First-principles data

compound	symmetry	system	functional	remark	result
tetragonal YCo2Si2	I4/mmm	crystal structure from r2SCAN	r2SCAN with spin–orbit coupling + Boltzmann transport with a constant relaxation time	the same calculation in r2SCAN missed its lab check on Hall coefficients for a constant mean free path; a component's sign depends on the scattering that is assumed	initial slope dρ_H/dB of the ordinary Hall resistivity for B ∥ a at 295 K (negative if electron-like) 4.98 ×10⁻¹⁰ m³/C; 295 K low-field ordinary Hall coefficient (B along c, electrons negative, holes positive) 3.73 ×10⁻¹⁰ m³/C; 295 K ordinary Hall coeff. (low field, avg. over directions, − for electrons, + for holes) 4.57 ×10⁻¹⁰ m³/C
Li5In4	P-3m1	r2SCAN structure	r2SCAN + Boltzmann transport with a constant relaxation time	this method missed its lab check on Hall coefficients for a constant mean free path	initial slope dρ_H/dB of the ordinary Hall resistivity for B ∥ a at 295 K (negative if electron-like) 4.15 ×10⁻¹⁰ m³/C; 295 K low-field ordinary Hall coefficient (B along c, electrons negative, holes positive) 7.62 ×10⁻¹⁰ m³/C; 295 K ordinary Hall coeff. (low field, avg. over directions, − for electrons, + for holes) 5.30 ×10⁻¹⁰ m³/C
orthorhombic LuZn2	Imma	r²SCAN geometry, a < b < c setting	r2SCAN + Boltzmann transport with a constant relaxation time	this method missed its lab check on Hall coefficients for a constant mean free path	initial slope dρ_H/dB of the ordinary Hall resistivity for B ∥ a at 295 K (negative if electron-like) -1.14 ×10⁻¹⁰ m³/C; ordinary Hall coefficient R0 at 295 K in a weak field parallel to b (negative for electron-like carriers) 6.06 ×10⁻¹⁰ m³/C; 295 K low-field ordinary Hall coefficient (B along c, electrons negative, holes positive) 1.24 ×10⁻¹⁰ m³/C; 295 K ordinary Hall coeff. (low field, avg. over directions, − for electrons, + for holes) 2.05 ×10⁻¹⁰ m³/C
tetragonal Cu3SbSe4	I-42m	crystal structure from r2SCAN	LAK + Boltzmann transport with a constant mean free path	the same calculation in r2SCAN missed its lab check	initial slope dρ_H/dB of the ordinary Hall resistivity for B ∥ a at 295 K (negative if electron-like) 24.6 ×10⁻¹⁰ m³/C; 295 K low-field ordinary Hall coefficient (B along c, electrons negative, holes positive) -3.88 ×10⁻¹⁰ m³/C; 295 K ordinary Hall coeff. (low field, avg. over directions, − for electrons, + for holes) 15.1 ×10⁻¹⁰ m³/C
Sr10Al4Si6O	Immm	r2SCAN structure, axes a < b < c	HSE06 + Boltzmann transport with a constant relaxation time	the same calculation in r2SCAN missed its lab check on Hall coefficients for a constant mean free path; the mean Hall coefficient's sign depends on the scattering that is assumed; so anisotropic that a polycrystal's value can lie far from the mean; numerically unsure, as it hardly conducts in one direction	initial slope dρ_H/dB of the ordinary Hall resistivity for B ∥ a at 295 K (negative if electron-like) -391 ×10⁻¹⁰ m³/C; ordinary Hall coefficient R0 at 295 K in a weak field parallel to b (negative for electron-like carriers) -30.3 ×10⁻¹⁰ m³/C; 295 K low-field ordinary Hall coefficient (B along c, electrons negative, holes positive) -20.8 ×10⁻¹⁰ m³/C; 295 K ordinary Hall coeff. (low field, avg. over directions, − for electrons, + for holes) -147 ×10⁻¹⁰ m³/C
Y5Si3H	P63/mcm	r2SCAN structure	r2SCAN + Boltzmann transport with a constant relaxation time	this method missed its lab check on Hall coefficients for a constant mean free path; a lower, magnetic state may exist; the mean Hall coefficient's sign depends on the scattering that is assumed; so anisotropic that a polycrystal's value can lie far from the mean	initial slope dρ_H/dB of the ordinary Hall resistivity for B ∥ a at 295 K (negative if electron-like) -13.4 ×10⁻¹⁰ m³/C; 295 K low-field ordinary Hall coefficient (B along c, electrons negative, holes positive) 24.5 ×10⁻¹⁰ m³/C; 295 K ordinary Hall coeff. (low field, avg. over directions, − for electrons, + for holes) -0.794 ×10⁻¹⁰ m³/C
tetragonal Pd5GaAs	P4/mmm	crystal structure from r2SCAN	r2SCAN with spin–orbit coupling + Boltzmann transport with a constant relaxation time	the same calculation in r2SCAN missed its lab check on Hall coefficients for a constant mean free path	initial slope dρ_H/dB of the ordinary Hall resistivity for B ∥ a at 295 K (negative if electron-like) 5.84 ×10⁻¹⁰ m³/C; 295 K low-field ordinary Hall coefficient (B along c, electrons negative, holes positive) 1.14 ×10⁻¹⁰ m³/C; 295 K ordinary Hall coeff. (low field, avg. over directions, − for electrons, + for holes) 4.27 ×10⁻¹⁰ m³/C
costibite (CoSbS)	-	r²SCAN geometry, a < b < c setting	r2SCAN with spin–orbit coupling + Boltzmann transport with a constant mean free path	the same calculation in r2SCAN missed its lab check; its Fermi surface is small, so slight doping could change this greatly; it has a gap, or nearly one, in some functional, so may be no metal; a component's sign depends on the scattering that is assumed	initial slope dρ_H/dB of the ordinary Hall resistivity for B ∥ a at 295 K (negative if electron-like) -81.3 ×10⁻¹⁰ m³/C; ordinary Hall coefficient R0 at 295 K in a weak field parallel to b (negative for electron-like carriers) 198 ×10⁻¹⁰ m³/C; 295 K low-field ordinary Hall coefficient (B along c, electrons negative, holes positive) 157 ×10⁻¹⁰ m³/C; 295 K ordinary Hall coeff. (low field, avg. over directions, − for electrons, + for holes) 91.2 ×10⁻¹⁰ m³/C
low-temperature LaIr2Si2	-	crystal structure from r2SCAN	PBEsol + Boltzmann transport with a constant relaxation time	the same calculation in r2SCAN missed its lab check on Hall coefficients for a constant mean free path; so anisotropic that a polycrystal's value can lie far from the mean	initial slope dρ_H/dB of the ordinary Hall resistivity for B ∥ a at 295 K (negative if electron-like) 4.81 ×10⁻¹⁰ m³/C; 295 K low-field ordinary Hall coefficient (B along c, electrons negative, holes positive) 4.05 ×10⁻¹⁰ m³/C; 295 K ordinary Hall coeff. (low field, avg. over directions, − for electrons, + for holes) 4.56 ×10⁻¹⁰ m³/C
orthorhombic TiOsGe	Ima2	geometry optimized at the r²SCAN level, axis convention c < a < b	HSE06 + Boltzmann transport with a constant mean free path	the same calculation in r2SCAN missed its lab check; the mean Hall coefficient's sign depends on the scattering that is assumed; so anisotropic that a polycrystal's value can lie far from the mean	initial slope dρ_H/dB of the ordinary Hall resistivity for B ∥ a at 295 K (negative if electron-like) -0.218 ×10⁻¹⁰ m³/C; ordinary Hall coefficient R0 at 295 K in a weak field parallel to b (negative for electron-like carriers) 17.1 ×10⁻¹⁰ m³/C; 295 K low-field ordinary Hall coefficient (B along c, electrons negative, holes positive) -3.81 ×10⁻¹⁰ m³/C; 295 K ordinary Hall coeff. (low field, avg. over directions, − for electrons, + for holes) 4.35 ×10⁻¹⁰ m³/C
Y3ReB7	Cmcm	r2SCAN structure, axes a < c < b	r2SCAN + Boltzmann transport with a constant mean free path	this method missed its lab check; the mean Hall coefficient's sign depends on the scattering that is assumed; the bands' parts of the mean Hall coefficient nearly cancel, so unequal scattering could change even its sign	initial slope dρ_H/dB of the ordinary Hall resistivity for B ∥ a at 295 K (negative if electron-like) -5.48 ×10⁻¹⁰ m³/C; ordinary Hall coefficient R0 at 295 K in a weak field parallel to b (negative for electron-like carriers) 5.35 ×10⁻¹⁰ m³/C; 295 K low-field ordinary Hall coefficient (B along c, electrons negative, holes positive) 6.79 ×10⁻¹⁰ m³/C; 295 K ordinary Hall coeff. (low field, avg. over directions, − for electrons, + for holes) 2.22 ×10⁻¹⁰ m³/C
Heusler ScAu2In	-	-	PBEsol + Boltzmann transport with electron-phonon scattering	the same calculation in r2SCAN missed its lab check on Hall coefficients for a constant mean free path; the phonons aren't converged	low-field ordinary Hall constant at 295 K (positive if hole-like) 0.532 ×10⁻¹⁰ m³/C; μ_Hall (T = 295 K, e-ph scattering only) 2.3 cm2/V·s
cubic Y4PtGa12	Im-3m	crystal structure from r2SCAN	LAK + Boltzmann transport with a constant relaxation time	the same calculation in r2SCAN missed its lab check on Hall coefficients for a constant mean free path	low-field ordinary Hall constant at 295 K (positive if hole-like) 4.59 ×10⁻¹⁰ m³/C
tetragonal Pt3Ga	I4/mcm	crystal structure from r2SCAN	HSE06 + Boltzmann transport with a constant relaxation time	the same calculation in r2SCAN missed its lab check on Hall coefficients for a constant mean free path; the lattice has imaginary phonons at 295 K in one or more functionals; the mean Hall coefficient's sign depends on the scattering that is assumed	initial slope dρ_H/dB of the ordinary Hall resistivity for B ∥ a at 295 K (negative if electron-like) 0.181 ×10⁻¹⁰ m³/C; 295 K low-field ordinary Hall coefficient (B along c, electrons negative, holes positive) 1.17 ×10⁻¹⁰ m³/C; 295 K ordinary Hall coeff. (low field, avg. over directions, − for electrons, + for holes) 0.510 ×10⁻¹⁰ m³/C
hexagonal ZrBe5	P6/mmm	crystal structure from r2SCAN	LAK + Boltzmann transport with a constant relaxation time	the same calculation in r2SCAN missed its lab check on Hall coefficients for a constant mean free path	initial slope dρ_H/dB of the ordinary Hall resistivity for B ∥ a at 295 K (negative if electron-like) 7.02 ×10⁻¹⁰ m³/C; 295 K low-field ordinary Hall coefficient (B along c, electrons negative, holes positive) 11.6 ×10⁻¹⁰ m³/C; 295 K ordinary Hall coeff. (low field, avg. over directions, − for electrons, + for holes) 8.55 ×10⁻¹⁰ m³/C
cubic MgIn3	Pm-3m	crystal structure from r2SCAN	HSE06 + Boltzmann transport with a constant mean free path	the same calculation in r2SCAN missed its lab check; the mean Hall coefficient's sign depends on the scattering that is assumed	low-field ordinary Hall constant at 295 K (positive if hole-like) 0.354 ×10⁻¹⁰ m³/C